DFT results

We ran rev-vdW-DF2 on atomic hydrogen on the Si-terminated (011) surface of MnP-type RhSi (lattice axes b < a < c), precovered with 8.8 I atoms per nm² (supercell area of 1.58 nm²) and found that its shortest bond from adsorbate H to surface Rh is 1.70 Å. We ran rev-vdW-DF2 on the cyclo[C(CH₂CH₃)CH₂CH₂CH₂CH₂] surface species on rhodium (100) and found that its shortest bond from adsorbate H to surface Rh is 1.96 Å, its shortest bond from adsorbate C to surface Rh is 2.14 Å, its longest C-C bond length within the adsorbate is 1.54 Å and its longest C-H bond length within the adsorbate is 1.15 Å.